According to LDA (VWN), CuAuPd3(001) (No. 15) (8.9 Å thin film) has a D(E) averaged from about 0.2 eV below to about 0.2 eV above E_F of 1.256 states/eV per atom.
According to WC, Co2Pt2Ni5 (C2/m) has a D(E) averaged from about 0.2 eV below to about 0.2 eV above E_F of 1.265 states/eV per atom, an electron spin polarization in an energy window around E_F of -72.63 % and a maximum atom-resolved spin moment of 1.802 Bohr magnetons.
At the r²SCAN level, In6Zr5Y(001) (No. 71) (20.0 Å thin film) shows a D(E) averaged from about 0.2 eV below to about 0.2 eV above E_F of 0.770 states/eV per atom.
According to HSE06, NiCoRu2(11-20) (No. 187) (5.2 Å thin film) has a D(E) averaged from about 0.2 eV below to about 0.2 eV above E_F of 0.405 states/eV per atom, an electron spin polarization in an energy window around E_F of -27.05 % and a maximum atom-resolved spin moment of 2.287 Bohr magnetons.
At the r²SCAN level, Ga6ZnCa2(110) (No. 12) (15.1 Å thin film) shows a D(E) averaged from about 0.2 eV below to about 0.2 eV above E_F of 0.328 states/eV per atom.
According to r²SCAN, TaCaBa2O6 (No. 12) has a D(E) averaged from about 0.2 eV below to about 0.2 eV above E_F of 0.941 states/eV per atom.
At the GGA-PBEsol level, Ga3InAg3(0001) (No. 194) (11.9 Å thin film) (remark: doubtful) shows a D(E) averaged from about 0.2 eV below to about 0.2 eV above E_F of 0.450 states/eV per atom.
According to GGA-PBEsol, perovskite IrSrO3(001) (No. 62) (8.3 Å thin film) has a D(E) averaged from about 0.2 eV below to about 0.2 eV above E_F of 0.805 states/eV per atom.